Simulation summary

Zr-Ga-Bi compound Zr₅GaBi₃ [P6₃/mcm]; r2SCAN meta-GGA; calculated fundamental gap including spin–orbit effects 0.00 eV
Fe2Pd5Au2 [C2/m]; r2SCAN meta-GGA; calculated fundamental gap including spin–orbit effects 0.00 eV
SrPdAu4In [I-4m2]; r2SCAN meta-GGA; calculated fundamental gap including spin–orbit effects 0.00 eV
GaSSb [Cmc2₁]; HSE06 hybrid DFT; calculated fundamental gap including spin–orbit effects 0.00 eV
Sr-Ca-Mg-Au compound SrCa₂MgAu₄ [R3̄m]; r2SCAN meta-GGA; calculated fundamental gap including spin–orbit effects 0.00 eV
Ti2RhPtCu2Al2 [P-4m2]; r2SCAN meta-GGA; calculated fundamental gap including spin–orbit effects 0.00 eV
Zr-Co-Ir compound Zr₄CoIr [I422]; r2SCAN meta-GGA; calculated fundamental gap including spin–orbit effects 0.00 eV
Hf-Zn-Al compound Hf₆ZnAl [P4/mmm]; r2SCAN meta-GGA; calculated fundamental gap including spin–orbit effects 0.00 eV
Ti₆CoSb₂ (titanium cobalt antimonide) [P6̄2m]; r2SCAN meta-GGA; calculated fundamental gap including spin–orbit effects 0.00 eV
Y₆Ir₂O (yttrium iridium oxide) [P2₁/c]; r2SCAN meta-GGA; calculated fundamental gap including spin–orbit effects 0.00 eV
Y₂SnTe (yttrium tin telluride) [R3̄m]; HSE06 hybrid DFT; calculated fundamental gap including spin–orbit effects 0.00 eV
Hf-Ni-Ga compound Hf₃Ni₁₂Ga [P4/mmm]; r2SCAN meta-GGA; calculated fundamental gap including spin–orbit effects 0.00 eV
Pd-Ag-Bi compound Pd₈AgBi₂ [C2/m]; r2SCAN meta-GGA; calculated fundamental gap including spin–orbit effects 0.00 eV
Sr-Pt-Bi compound Sr₂Pt₂Bi₃ [C2/m]; r²SCAN+rVV10; calculated fundamental gap including spin–orbit effects 0.00 eV
ordered TlCuSe₀.₅S₁.₅ [C2]; HSE06 hybrid DFT; calculated fundamental gap including spin–orbit effects 0.00 eV
Hf5ZnSn3 [P63/mcm]; r2SCAN meta-GGA; calculated fundamental gap including spin–orbit effects 0.00 eV
MgWNi6 [P4/mmm]; r2SCAN meta-GGA; calculated fundamental gap including spin–orbit effects 0.00 eV
Na-Cd-Pb compound Na₂CdPb [F4̄3m]; r2SCAN meta-GGA; calculated fundamental gap including spin–orbit effects 0.00 eV
Pt2Sn5 [R-3m]; r2SCAN meta-GGA; calculated fundamental gap including spin–orbit effects 0.00 eV
Ta3Nb3Sb2 [Pmm2]; r2SCAN meta-GGA; calculated fundamental gap including spin–orbit effects 0.00 eV
AcReH₉ (actinium rhenium hydride) [P6₃/mmc]; HSE06 hybrid DFT; calculated fundamental gap including spin–orbit effects 0.00 eV
Sb₂Sc₃Se [Immm]; r2SCAN meta-GGA; calculated fundamental gap including spin–orbit effects 0.00 eV
Au₄In₃Sn₂Sb (gold indium tin antimonide) [P3m1]; r2SCAN meta-GGA; calculated fundamental gap including spin–orbit effects 0.00 eV
NiMnSnSe₃ (nickel manganese tin selenide) [P2₁/m]; r²SCAN+rVV10; calculated fundamental gap including spin–orbit effects 0.00 eV
SrRuOsP₂ (strontium ruthenium osmium phosphide) [I4̄m2]; r2SCAN meta-GGA; calculated fundamental gap including spin–orbit effects 0.00 eV
Sr-Cu-Sn compound Sr₃Cu₈Sn₄ [P6₃mc]; r2SCAN meta-GGA; calculated fundamental gap including spin–orbit effects 0.00 eV
Nb₃S₂Te₄ [C2/m]; r²SCAN+rVV10; calculated fundamental gap including spin–orbit effects 0.00 eV
CaYAu5Ga2 [P4/mmm]; r2SCAN meta-GGA; calculated fundamental gap including spin–orbit effects 0.00 eV
Ba₂TaNb₄O₉ (barium tantalum niobium oxide) [P4/mmm]; r2SCAN meta-GGA; calculated fundamental gap including spin–orbit effects 0.00 eV
Sr-Mg-Sn compound SrMgSn [P6̄2m]; HSE06 hybrid DFT; calculated fundamental gap including spin–orbit effects 0.00 eV
Mn2PuS4 [Cmcm]; r2SCAN meta-GGA; calculated fundamental gap including spin–orbit effects 0.00 eV
Sc-Rh-Ir compound Sc₄RhIr [C2/c]; r2SCAN meta-GGA; calculated fundamental gap including spin–orbit effects 0.00 eV